Within DFT-r2SCAN, a (10-11)-oriented surface of ilmenite ZnSnO<sub>3</sub> (t<sub>film</sub> = 4.4 Å) is found to have a surface energy of 1.77 J m⁻².